Computed values

- clean Si(001)-(2×1) surface, reaction SiH3Cl(g) → SiH2Cl* + H* (dissociative adsorption) at the two atoms of one dimer (bare Si and bare Si), 2.36 nm² surface cell: transition-state theory on r2SCAN+rVV10 (remark: this method missed its lab check on barriers) log rate (base 10, s⁻¹ per free site) with the gas at 1 Torr as the initial state, at 400 °C 4.0, log rate (base 10, s⁻¹ per free site) with the gas at 1 Torr as the initial state, at 600 °C 3.5, log rate (base 10, s⁻¹ per free site) with the gas at 1 Torr as the initial state, at 800 °C 3.3, log rate (base 10, s⁻¹ per free site) with the gas at 1 Torr as the initial state, at 1000 °C 3.1, log10 of the surface reaction rate constant in s⁻¹, starting from the adsorbed state, at 400 °C 11.5, log10 of the surface reaction rate constant in s⁻¹, starting from the adsorbed state, at 600 °C 11.7
- otherwise H-covered Si(001)-2×1, reaction SnH4(g) → SnH3* + H* (dissociative adsorption) at the two atoms of one dimer (bare Ge and bare Ge), 2.36 nm² cell: transition-state theory on HSE06-D3(BJ)//r2SCAN+rVV10 (remark: r2SCAN+rVV10 missed its lab check on barriers) log rate (base 10, s⁻¹ per free site) with the gas at 1 Torr as the initial state, at 800 °C 4.4, log rate (base 10, s⁻¹ per free site) with the gas at 1 Torr as the initial state, at 1000 °C 4.1, log10 of the surface reaction rate constant in s⁻¹, starting from the adsorbed state, at 400 °C 11.1, log10 of the surface reaction rate constant in s⁻¹, starting from the adsorbed state, at 600 °C 11.4, log10 of the surface reaction rate constant in s⁻¹, starting from the adsorbed state, at 800 °C 11.5, log10 of the surface reaction rate constant in s⁻¹, starting from the adsorbed state, at 1000 °C 11.6
- non-crystalline SiO2 with free OH at an areal density of 1.4 nm⁻², etch step (*O)3Si(OH) + HF(g) → (*O)2SiF(OH) + *OH (HF breaking the Si-O back bond, with a neighbouring group of the surface as the proton's relay), at the Si atom initially coordinated to four O atoms at 1.62, 1.64, 1.64 and 1.66 Å, breaking the 1.64 Å bond, 1.45 nm² supercell: transition-state theory on r2SCAN+rVV10 (remark: this method missed its lab check on barriers; one patch of a glass that a learned potential made; one site of one small amorphous model; other bonds change too; the surface is metastable, as it has a lower form) log10 of the rate of passage through the TS in s⁻¹ per free site from the gas-phase reactant at 1 Torr and 25 °C -12.9, log10 of the rate of passage through the TS in s⁻¹ per free site from the gas-phase reactant at 1 Torr and 250 °C -6.4, log10 of the rate of passage through the TS in s⁻¹ per free site from the gas-phase reactant at 1 Torr and 600 °C -3.0, log10 k (k in s⁻¹, reaction from the adsorbed state, 25 °C) -10.7, log10 k (k in s⁻¹, reaction from the adsorbed state, 250 °C) -1.1, log10 k (k in s⁻¹, reaction from the adsorbed state, 600 °C) 3.9
- 4H-SiC(000-1) with bilayer-height steps and H termination away from the reaction site, reaction SiH4(g) → SiH3* + H* (dissociative adsorption) at two neighbouring atoms of a step's edge (bare Si and bare Si), 2.62 nm² surface cell: transition-state theory on r2SCAN+rVV10 (remark: this method missed its lab check on barriers; a barrierless path may exist; a spin crossing wasn't calculated; a structure isn't fully relaxed; its electronic state is in doubt) log rate (base 10, s⁻¹ per free site) with the gas at 1 Torr as the initial state, at 1100 °C 3.9, log rate (base 10, s⁻¹ per free site) with the gas at 1 Torr as the initial state, at 1350 °C 3.9, log rate (base 10, s⁻¹ per free site) with the gas at 1 Torr as the initial state, at 1600 °C 4.0
- β-Si3N4(0001) substrate with reactive-site densities of 6.0 NH2/nm² and 6.0 NH/nm², reaction N-H* + SiMe3Cl → N-SiMe3* + HCl (first ligand exchange), 1.50 nm² surface cell: transition-state theory on RPBE//r2SCAN+rVV10 (remark: r2SCAN+rVV10 missed its lab check on barriers) log rate (base 10, s⁻¹ per free site) with the gas at 1 Torr as the initial state, at 100 °C -25.0, log rate (base 10, s⁻¹ per free site) with the gas at 1 Torr as the initial state, at 200 °C -19.9, log rate (base 10, s⁻¹ per free site) with the gas at 1 Torr as the initial state, at 300 °C -16.5, log rate (base 10, s⁻¹ per free site) with the gas at 1 Torr as the initial state, at 400 °C -14.1
- hydrogen-terminated germanium (111) with one Ge-H bond per top-layer atom, etch step (*Ge)GeHCl2 + HF(g) → *GeH + GeHCl2F(g) (HF breaking the last Ge-Ge back bond), 1.25 nm² surface cell: transition-state theory on r2SCAN+rVV10 (remark: this method missed its lab check on barriers) log10 of the rate of passage through the TS in s⁻¹ per free site from the gas-phase reactant at 1 Torr and 25 °C -24.6, log10 of the rate of passage through the TS in s⁻¹ per free site from the gas-phase reactant at 1 Torr and 250 °C -12.9, log10 of the rate of passage through the TS in s⁻¹ per free site from the gas-phase reactant at 1 Torr and 600 °C -6.5, log10 k (k in s⁻¹, reaction from the adsorbed state, 25 °C) -20.0, log10 k (k in s⁻¹, reaction from the adsorbed state, 250 °C) -6.5, log10 k (k in s⁻¹, reaction from the adsorbed state, 600 °C) 0.8